Calculated properties

Calculations on an O atom (in O2Ru; bonded to Ru) of reacted RuO4 (split into O2Ru (on Si) and 2 × O (on Si)) on F/Si(100)-(2×1) (1 ML, one F per dimer atom) (coverage = 0.85/nm2) with r2SCAN+rVV10 (remark: other products may be lower) yield a r(O-Ru) of 1.66 Å and a height above the topmost non-hydrogen atom of the adsorbate-free surface of 0.6 Å.
Calculations on an O atom (in O3Ru; bonded to Ru) of reacted RuO4 (split into O2Ru (on Ge and Si), O (on Ge and Si) and O (on Si)) on dimerized (100) surface of Si$_{0.5}$Ge$_{0.5}$ with (2×1) periodicity and one chlorine atom adsorbed on each dimer atom (coverage = 0.82/nm2) with r2SCAN+rVV10 (remark: one random arrangement of the alloy; other products may be lower) yield a r(O-Ru) of 1.63 Å and a height above the topmost non-hydrogen atom of the adsorbate-free surface of 0.8 Å.